Computed values

a-Ta2O5 slab with a surface OH concentration of 4.7 per nm², reaction O-TiCl3* + H2O → O-TiCl2(OH)* + HCl (co-reactant's ligand exchange; following O-H* + TiCl4 → O-TiCl3* + HCl; the grafted Ti is bonded to two O and one OH of the surface), periodic cell with a 1.27 nm² cross section; transition-state theory on rev-vdW-DF2//r2SCAN+rVV10 (remark: r2SCAN+rVV10 missed its lab check on barriers; a higher saddle may lie on the way; one patch of a glass that a learned potential made; the barrier may be largely the molecule's release from another site; the products lie above the transition state); log_10 k(300 °C) for barrier crossing by the adsorbed reactant (k in s⁻¹): 4.6; log_10 k(400 °C) for barrier crossing by the adsorbed reactant (k in s⁻¹): 5.8
amorphous In-Ga-Zn-O (In:Ga:Zn = 2:3:1), O atom (neighbours Ga at 1.80 Å (which has 4 O), Ga at 1.86 Å (5 O)), pristine, quenched model 4, 1 eV broadening, energies calibrated against the measured ZnO peak; r2SCAN with half a core hole (remark: not checked against measurements; a learned potential made the glass); O K-edge absorption cross section at the 1st of 3 peaks: 0.91 Mb; O K-edge XAS intensity at the top of peak 2 of 3 (as a cross section): 0.97 Mb; O K-edge XANES peak cross-section (peak 3 of 3): 0.90 Mb
gas-phase dissociation SeH(hmds) → Se(hmds) + H, hmds: bis(trimethylsilyl)amido; ωB97M-V//ωB97X-D3(BJ) (remark: not checked against measurements); dissociation energy at 0 K: 2.80 eV
ZrSi2 (#63), migration of the iron interstitial, c < a < b setting; PBEsol on r2SCAN geometries; transition-state iron magnetic moment: 0 Bohr magnetons
amorphous In-Ga-Zn-O (In:Ga:Zn = 1:3:6), Zn atom (neighbours O at 1.88, 1.90, 1.92 and 2.21 Å; nearest metal Zn at 2.94 Å; 2.33 Å from the defect) at interstitial H (charge +1; as a hydroxyl; nearest metals Zn at 2.3 Å, Ga at 2.5 Å, Ga at 2.6 Å, Zn at 2.7 Å and Ga at 3.1 Å); r2SCAN (remark: not checked against measurements; a learned potential made the glass; without the cell's charged background, about 0.2 eV higher per unit of positive charge; with the core hole its sign may differ); Zn 1s binding energy shift in the initial-state approximation, relative to the Zn mean in the pristine film: 0.23 eV; initial-state zinc 1s core-electron binding energy minus that of the same atom without the defect: 0.70 eV
amorphous SiOCN network in which 11% of the atoms are hydrogen (simulation cell Si40O40N18C10H14), one CO molecule, at one cell's bottleneck, in a ring of 8 Si, 2 C, 1 N and 5 O atoms, centred 1.94 Å from the nearest atom of the undisturbed glass, closest contact C to H 2.32 Å; PBE0-D3(BJ) on r2SCAN+rVV10 geometries (remark: not checked against measurements; the glass is a bond-switching model; for the intact gas, which may also react with the glass); energy barrier for permeation from the gas phase to the highest saddle point on the most favourable path through the glass: 0.94 eV; activation energy for diffusion, from the most stable site to the top of the easiest path through the glass: 1.34 eV
amorphous SiO_x network with stoichiometry x = 1.5 (represented by Si44O66), one Ar atom, most favorable site in one cell, center to nearest glass atom 3.1 Å before insertion, shortest contact after insertion 3.13 Å for Ar–O; rev-vdW-DF2 on r2SCAN+rVV10 geometries (remark: not checked against measurements; the glass is a bond-switching model); insertion energy (from the gas phase, negative when bound): -0.22 eV
bare NbN(100) surface, lateral cell area of 0.78 nm²; RPBE//r2SCAN+rVV10; WF: 3.00 eV